Simulation summary

r²SCAN predicts that Sc2NbZn6 in P6/mmm has a formation energy per atom of -0.30 eV atom⁻¹.
r²SCAN predicts that BaSrAu3 in Cmcm has a formation energy per atom of -0.82 eV atom⁻¹.
r2SCAN+U predicts that Sr7LaFe8O24 in Pm-3m has a formation energy per atom of -2.32 eV atom⁻¹.
r²SCAN predicts that Fe4Rh3Pd2 in C2/m has a formation energy per atom of -0.11 eV atom⁻¹.
r²SCAN predicts that BaCaZn2 in Pmc21 has a formation energy per atom of -0.19 eV atom⁻¹.
r²SCAN gives Pd2Se3 in C2/m a formation energy per atom of -0.24 eV atom⁻¹.
r²SCAN gives PdCu2Zn4 in I4/mmm a formation energy per atom of -0.17 eV atom⁻¹.
r2SCAN+rVV10 gives ErYCBr2 in P3m1 a formation energy per atom of -1.57 eV atom⁻¹.
r2SCAN+U gives Sr4CoO6 in R-3c a formation energy per atom of -2.54 eV atom⁻¹.
r²SCAN predicts that Li3Mg2PdO6 in C2/m has a formation energy per atom of -1.93 eV atom⁻¹.
r²SCAN gives Mn22GeC6 in P-1 a formation energy per atom of 0.01 eV atom⁻¹.
r²SCAN predicts that SnGeF6 in C2/m has a formation energy per atom of -2.54 eV atom⁻¹.